Calculated properties

| Formula | Space group | System | Method | OH adsorption energy E_ads by machine-learned force field (MLFF-optimised geometry, not re-optimised with DFT) [eV] |
|---|---|---|---|---|
| CaPt2Zn4(1 0 0) surface | P42/mnm | - | learned potential, on a structure that it relaxed and DFT didn't | -1.21 |
| Chevrel phase LiMo6Se8(10-11) surface | R-3 | - | learned potential, on a structure that it relaxed and DFT didn't | 0.284 |
| InSn2Ge4Te8 | P-1 | (111) surface | learned potential, on a structure that it relaxed and DFT didn't | -0.21 |
| Ti2TaPt5(1 1 2) surface | P4/mmm | slab: large | learned potential, on a structure that it relaxed and DFT didn't | -1.828 |
| Zr2SbP(11-20) surface | P63/mmc | slab: large | learned potential, on a structure that it relaxed and DFT didn't | -2.357 |